the reaction Hf(cyclo[CCHCHCHCH])(N(CH3)2)3* → Hf(N(CH3)2)3* + cyclo[CCHCHCHCH]* on Hf/N-terminated HfN(100) was studied in optB88-vdW//rev-vdW-DF2 (remark: this method puts whole depositions too far uphill; an adsorbate's ring lies on the surface, and has nearly left its metal), where its ΔE of reaction with adsorbates at infinite separation equals 0.66 eV.
The Sc_Hf–Cu_i complex in m-hafnia (charge +1, spin 1/2, about C1 symmetry, nucleus: O with 1 Cu at 1.91 Å, 2 Hf at 2.11 to 2.18 Å and 1 Sc at 2.21 Å, 1.91 Å from the atom with the most spin) was studied in r2SCAN on HSE06 geometries (remark: in a test radical the isotropic part was over 25% off the all-electron value), where its ¹⁷O A_iso equals -45.1 MHz and its ¹⁷O dipolar hyperfine coupling T (A∥ = a_iso + 2T) equals -17.8 MHz.
Within RPBE//rev-vdW-DF2, the reaction chd* → cyclo[CH2CHCHCHCHCH]* + H* on Ru(0001) precovered with 11.8 F per nm² (1.02 nm² cell, chd: 1,3-cyclohexadiene) (remark: includes a transfer of charge that depends on the cell, and is probably overstated; the barrier may be too low, as DFT didn't follow the whole path) is found to have a reaction barrier measured from the adsorbed reactant of 1.32 eV.
Within harmonic transition-state theory on r2SCAN+rVV10//rev-vdW-DF2, SiH3CH3* → CH3* + SiH3* on silicon-terminated tetragonal WSi2(112) with 6.4 preadsorbed Br/nm² (simulation cell of 1.24 nm² in the surface plane) (remark: the same calculation in rev-vdW-DF2 missed its lab check on clean surfaces' barriers; the surface itself rearranges; the layer has a lower arrangement that the search missed; the layer rearranges into a higher form than its reference, and a lower one may exist; only an estimate, as no saddle converged) is found to have a log10 of the forward rate coefficient in s⁻¹ at 200 °C of -18.3, a log10 of the forward rate coefficient in s⁻¹ at 300 °C of -13.4 and a log10 of the forward rate coefficient in s⁻¹ at 400 °C of -9.9.
The C_O–Sr_Zr complex in monoclinic zirconium dioxide (space group #14) (charge -2, on the O site with 4 Zr at 2.15 to 2.27 Å, atom: C with 1 O at 1.55 Å, 3 Zr at 2.09 to 2.33 Å and 1 Sr at 2.54 Å, part of the defect) was studied in HSE06 ΔSCF on r2SCAN geometries (remark: such values missed their lab check), where its C 1s binding energy minus that of interstitial carbon in charge state +4 equals -10.33 eV.
Within RPBE//r2SCAN+rVV10, the etch step *OH + *OH → *O + H2O(g) (H2O forming from OH and a neighbouring OH; once the site has reacted with 2 HF) on hexagonal La2O3, clean (0001) surface (periodic slab with a lateral area of 1.20 nm²) (remark: not checked against measurements; a higher saddle may lie on the way; other bonds change too; the initial surface may have a lower form; the saddle covers only a later part of the step) is found to have a forward barrier height ΔE‡ of 0.75 eV and a ΔE_overall (maximum of later-state minus earlier-state energy, incl. desorption) of 0.75 eV.
Within hybrid DFT (HSE06), Cl on O's site next to Y on Al's site in α-Al2O3 (space group R-3c) (in its lowest form at each charge) (remark: not checked against measurements) is found to have a relaxation volume (charge state +1, electron reservoir at the VBM) of 23.0 Å3, a trace of the relaxation volume tensor for q = +1, EF at the CBM of 31.2 Å3, a gradient of formation energy against tensile biaxial strain, (001) plane, charge +1, p-type limit (EF at VBM) of -630 meV/%, a dE_f/dε for uniaxial stress ∥ [100] (ε > 0 in tension, q = +1, EF = E_VBM, min. over orientations) of -244 meV/% and a maximum strain derivative of the defect formation energy over orientations, uniaxial tension along [100], charge state +1, Fermi level at the VBM of -197 meV/%.
An ordered monolayer of the carboxylic acid C8H8O2 (R-COOH → RCOO* + ½ H2, R = benzyl) on bare Pt(111) substrate (packing density 4.28 molecules/nm², 2 per supercell) was studied in optB88-vdW on rev-vdW-DF2 geometries (remark: not checked against measurements; noisy by about 0.05 eV), where its substrate work function before coating equals 5.98 eV.
HfO2:Be (Pca2₁, 3.12% cation-site substitution, 1.56% of O sites vacant for charge balance) ((001) film, -2% biaxial strain, Hf31BeO63 SQS cell, homogeneous polarization switching with polar and spacer layers interchanged) was studied in r2SCAN+rVV10 (remark: not checked against measurements), where its polarization reversal barrier equals 63.9 meV per formula unit, its energy of the switched state relative to the initial state, with the dopant sites unchanged equals -9.7 meV per formula unit and its Ps along c (ΔP/2) equals 53.1 μC/cm².
Within hybrid DFT (HSE06), O_i point defect near the interface of a-HfO2 on a-InGa3Zn2O8 (in amorphous HfO2, 3.4 Å away from interface 2, relaxed coordination 2 × Hf + 1 × O in charge state +2 and 3 × Hf in charge state -2) (remark: one site in one model; a metastable level; the defect moves or rebonds away from this site; its depth differs with its charge; this method missed its lab check; includes rebonding) is found to have a ΔQ between the relaxed geometries of charge states 0 and -1 of 22.4 amu^½ Å.
Within r2SCAN with semicore states, an In atom (bonded to 6 O at 2.10 to 2.59 Å) in a-In–Ga–Zn–O with cation ratio In:Ga:Zn = 2:3:1 (pristine, quenched model 3) (remark: such values missed their lab check, which had only other elements; a learned potential made the glass) is found to have a QCC C_Q for In-115 of -208 MHz.
the gas-phase conversion of SiH(CH3)(OCH3)2 to SiH(OCH3)3 via protonolysis by CH3OH with release of CH4 was studied in transition-state theory with Eckart tunneling on CCSD(T)//ωB97X-D3(BJ) (remark: the same calculation in ωB97M-V missed its lab check on rates), where its base-10 logarithm of the limiting high-pressure rate constant k∞ in cm³ molecule⁻¹ s⁻¹ at 100 °C equals -37.0, its base-10 logarithm of the limiting high-pressure rate constant k∞ in cm³ molecule⁻¹ s⁻¹ at 200 °C equals -32.5, its base-10 logarithm of the limiting high-pressure rate constant k∞ in cm³ molecule⁻¹ s⁻¹ at 300 °C equals -29.5 and its base-10 logarithm of the limiting high-pressure rate constant k∞ in cm³ molecule⁻¹ s⁻¹ at 400 °C equals -27.3.